Computed values

Within r²SCAN, a monoclinic MnBiS<sub>2</sub>Br(100) slab in C2/m (12.5 Å thick film) (remark: not the ground state) is found to have an ionization potential of 4.37 eV.